Calculated properties

r2SCAN ΔSCF run on amorphous form of InGaZnO4, Zn atom (neighbours O at 1.96, 1.98, 2.06, 2.16 and 2.27 Å; nearest metal Ga at 2.95 Å; 2.64 Å from the defect) at interstitial H (charge +1; as a hydroxyl; nearest metals Ga at 2.3 Å, Zn at 2.6 Å, In at 2.8 Å, In at 2.9 Å and In at 3.0 Å) (remark: not checked against measurements; a learned potential made the glass; includes a lasting rearrangement of the glass; without the cell's charged background, about 0.2 eV higher per unit of positive charge) finished: core-level Zn 2p binding-energy shift (relative to its element's mean in the defect-free film) = -0.28 eV
DD-r2SCAN run on zinc-blende Si0.5Ge0.5, Pd_{Si}, ordered compound, not a random alloy, M_tot(q = -1) = 1 μB, M_tot(q = -2) = 0 μB (remark: the spin is unsure; from an extrapolated curve; such barriers missed their lab check, and real ones can be far lower) finished: classical capture barrier from the configuration-coordinate curves (hole capture at charge -2) = 1.33 eV
ωB97M-V/SMD//B3LYP-D4 run on the aqueous cleavage of the Si-O bond of SiF2-O in the ring SiF2O(SiH2O)3 (a cluster model of SiO2) by acid hydrolysis with H3O⁺, 3 further explicit waters, etchant at 1 mol/L, associative path (remark: this method missed its lab check; probably too high, as the hydronium must stay beside the bond) finished: gas-phase electronic part of the Gibbs energy barrier at 25 °C = 86.9 kJ/mol, continuum solvation part of the Gibbs energy barrier at 25 °C = -80.0 kJ/mol, zero-point part of the Gibbs energy barrier at 25 °C = 7.2 kJ/mol, thermal enthalpy part of the Gibbs energy barrier at 25 °C = -8.2 kJ/mol, entropic (-TΔS) part of the Gibbs energy barrier at 25 °C = 74.4 kJ/mol
optB88-vdW on rev-vdW-DF2 geometries run on unmodified cobalt (0001), ordered monolayer of the sulfonic acid C18H38O3S (R-SO3H → RSO3* + ½ H2, R = octadecyl), packing density 4.76 molecules/nm², 1 per supercell (remark: this kind of calculation missed its lab check; such changes were mostly too negative; noisy by about 0.05 eV) finished: change in work function on coating = -1.98 eV
RPBE on rescaled r2SCAN geometries run on cubic AlRh (Pm-3m), freestanding 1.8 nm thick membrane with (111) surface orientation, made, 21 atomic layers, symmetric Al termination finished: density of states at the Fermi level = 0.324 states/(eV atom)
transition-state theory on RPBE//r2SCAN+rVV10 run on H-terminated Ge(110) except at the reaction site, reaction SiH2I2(g) → SiH2I* + I* (dissociative adsorption) at two bonded surface atoms (bare Ge and bare Ge), surface cell area 1.36 nm² (remark: r2SCAN+rVV10 missed its lab check on barriers) finished: log10 of the rate of crossing the barrier in s⁻¹ (from the gas at 1 Torr, per free site, 300 °C) = -4.6, log10 of the rate of crossing the barrier in s⁻¹ (from the gas at 1 Torr, per free site, 400 °C) = -3.9, log10 of the rate of crossing the barrier in s⁻¹ (from the gas at 1 Torr, per free site, 500 °C) = -3.3
CCSD(T)//ωB97M-V run on gas-phase reaction PH2Cl → PH + HCl (remark: not checked against measurements; the products need a change of spin) finished: activation enthalpy at 298 K (one step) = 285.2 kJ/mol
r2SCAN+rVV10 on rev-vdW-DF2 geometries run on bare (101) surface of anatase TiO2, ordered monolayer of the sulfonic acid C6H6O3S (R-SO3H → RSO3* + H*, R = phenyl, H* on a surface anion), packing density 3.45 molecules/nm², 2 per supercell (remark: this kind of calculation missed its lab check; such changes were mostly too negative) finished: change in work function on coating (the step in the vacuum level, with no band bending) = -1.12 eV
rev-vdW-DF2 run on reaction 3 Ir(acac)3(g) + 10 SiH2I2(g) → Ir3Si5(s) + 5 SiI4(g) + 9/2 CH3CHCH2(g) + 9 CH2CO(g) + 9/2 C2H4(g) + 9/2 CO2(g) + 10 H2(g), acac: acetylacetonate (remark: this method missed its lab check, putting depositions too far uphill) finished: electronic reaction energy = 9.40 eV, reaction free energy with each gas at 1 bar (200 °C) = -9.96 eV, reaction free energy with each gas at 1 bar (300 °C) = -13.54 eV, reaction free energy with each gas at 1 bar (400 °C) = -17.11 eV
RPBE ΔSCF on r2SCAN+rVV10 geometries run on Ru(0001) (clean surface), F atom (bonded to 3 Ru of the surface; one of 2 alike) of reacted XeF2 (split into Xe (on Ru) and 2 × F (on Ru)), at a coverage of 0.99/nm² (remark: not checked against measurements; other products may be lower) finished: core-level F 1s binding-energy shift (relative to F bonded to Xe in gaseous XeF2, after adding the adsorbate-free surface's work function) = -3.24 eV
r2SCAN+rVV10 run on bare C54-TiSi2(001), reaction MoCl5 → MoCl3* + Cl* + Cl* (in which further bonds part too), 1.57 nm² cell (remark: other bonds change too; the slab has a lower form) finished: Mo-Cl distance at the transition state (a bond that the reaction breaks) = 3.35 Å, lower bound on the transition state's imaginary frequency = 63 cm-1, zero-point correction to the transition-state energy (relative to the separated reactants) = 0.04 eV
LAK run on Al on Hf's site in a stack of monoclinic HfO2(010) between Pt(111) electrodes, 3.1 Å from the electrode's outer plane at interface 1, in the monoclinic HfO2, at a site bonded to 7 O, 9.4×10¹³ per cm² (remark: one site in one model; the defect moves or rebonds away from this site; run without spin; not checked against measurements) finished: formation energy at the electrode's Fermi level (against fcc Al and hcp Hf) = 1.90 eV
r2SCAN meta-GGA run on orthorhombic Sn5Rh3Y2 (Cmc2_1), geometry optimized at the r²SCAN level, axis convention a < c < b finished: product ρλ of resistivity and mean free path (constant mean free path, along a) = 10.8 ×10⁻¹⁶ Ω m², product ρλ of resistivity and mean free path (constant mean free path, along b) = 91.3 ×10⁻¹⁶ Ω m², product ρλ of resistivity and mean free path (constant mean free path, along c) = 36.5 ×10⁻¹⁶ Ω m², product ρλ of resistivity and mean free path (constant mean free path, from the conductivity's mean over directions) = 22.9 ×10⁻¹⁶ Ω m²
TASK run on HfOsSi (P-62m) (remark: not checked against measurements; the lattice has imaginary phonons at 295 K in one or more functionals) finished: ballistic conductance per area (across the (0001) plane) = 0.797 ×10¹⁵ S/m², ballistic conductance per area (across the (10-10) plane) = 0.253 ×10¹⁵ S/m², ballistic conductance per area (across the (11-20) plane) = 0.251 ×10¹⁵ S/m², ballistic conductance per area (across the (10-11) plane) = 0.696 ×10¹⁵ S/m², ballistic conductance per area (mean over all planes) = 0.498 ×10¹⁵ S/m²
PBEsol on r2SCAN+rVV10 geometries run on perovskite BaTiO3 with 1 N and 1 F both substituting for O per 8 formula units, minimum-energy configuration among those sampled, fully optimized, Cm symmetry, a ≤ b ≤ c in pseudocubic notation (remark: not checked against measurements) finished: mean Born effective charge of F along a = -1.47 e, mean Born effective charge of F along b = -1.47 e, mean Born effective charge of F along c = -2.58 e
r2SCAN+rVV10//rev-vdW-DF2 run on HF adsorbed on F-precovered Mo(321) with 10.8 F atoms per nm², 1.11 nm² surface supercell (remark: the same calculation in rev-vdW-DF2 missed its lab check on clean surfaces; it binds differently on the clean surface) finished: change in adsorption energy from the clean surface (positive if weaker) = 0.32 eV
HSE06 hybrid DFT run on monoclinic HfO2 (P2_1/c), S_{O}, O sublattice position coordinated by 3 Hf atoms, mean separation 2.08 Å, total spin magnetization 1 μB (charge state +3), 0 μB (charge state +2) (remark: it has rearranged away from the named sites; one charge is never the lowest (negative U); such values missed their lab check) finished: relaxation energy (charge +3, from the geometry of charge +2) = 1.16 eV, Huang Rhys factor (charge +3, from the geometry of charge +2) = 28, effective phonon energy (charge +3, along the +3/+2 configuration coordinate) = 36 meV, relaxation energy (charge +2, from the geometry of charge +3) = 1.49 eV, Huang Rhys factor (charge +2, from the geometry of charge +3) = 47, effective phonon energy (charge +2, along the +3/+2 configuration coordinate) = 28 meV
RPBE//rev-vdW-DF2 run on cyclo[BBB]* on Rh(211) (remark: the same calculation in rev-vdW-DF2 missed its lab check) finished: formation energy (against BH3(g) and H2(g)) = -3.30 eV
r2SCAN with half a core hole run on a-In–Ga–Zn–O with cation ratio In:Ga:Zn = 2:1:1, O atom (of a hydroxyl; neighbours In at 2.16 Å (which has 5 O), In at 2.22 Å (6 O); H at 0.980 Å; 0.98 Å from the defect) at interstitial H (charge +1; as a hydroxyl; nearest metals Zn at 2.5 Å, In at 2.6 Å, In at 2.7 Å, In at 2.9 Å and In at 3.2 Å), 1 eV broadening, energies calibrated against the measured ZnO peak (remark: not checked against measurements; a learned potential made the glass) finished: peak cross-section of the O K-edge absorption (1st of 3 peaks) = 0.83 Mb, peak cross-section of the O K-edge absorption (2nd of 3 peaks) = 1.18 Mb, peak cross-section of the O K-edge absorption (3rd of 3 peaks) = 0.97 Mb
ωB97M-V//ωB97X-D3(BJ) run on gaseous MoF4(NH2)⁺, cation of: amidotetrafluoromolybdenum finished: ground-state spin multiplicity = 1
optB88-vdW//rev-vdW-DF2 run on the reaction Al(CH3CH(CH2)CH3)3* → Al(CH3CH(CH2)CH3)2* + CH3CH(CH2)CH3* on Al/Ni-terminated NiAl(110) (remark: this method puts whole depositions too far uphill) finished: reaction energy (each species adsorbed separately) = -0.25 eV
ωB97M-V//ωB97X-D3(BJ) run on gaseous ZrOCl, name: chlorooxozirconium (remark: not checked against measurements; spin-contaminated) finished: adiabatic electron affinity = 1.56 eV, anion vertical detachment energy = 1.60 eV
transition-state theory on HSE06-D3(BJ)//r2SCAN+rVV10 run on Si(100)-(2×1), with one H on each dimer atom, reaction Si-H* + Mo(cht)(CO)3 → Si-Mo(CO)3(cht·H)* (Mo(cht)(CO)3 = tricarbonyl(cycloheptatriene)molybdenum), 1.18 nm² cell, gas at 10 Pa (remark: r2SCAN+rVV10 missed its lab check on sticking probabilities) finished: Arrhenius activation energy of the reaction from the adsorbed state (250 °C) = 0.98 eV, log10 of the rate constant of the reaction from the adsorbed state in s⁻¹ (250 °C) = 3.3, log10 of the reverse rate constant in s⁻¹ (250 °C) = 5.4, log10 of the forward rate per site in s⁻¹, ignoring the reverse reaction (250 °C) = -4.8
r2SCAN-D4//ωB97X-D3(BJ) run on gas-phase dissociative electron attachment e⁻ + Ga(dmae) → Ga⁻ + dmae, dmae: 2-dimethylaminoethoxo (remark: not checked against measurements; an atom's spin-orbit lowering may be too small) finished: thermochemical threshold energy at 0 K = 3.74 eV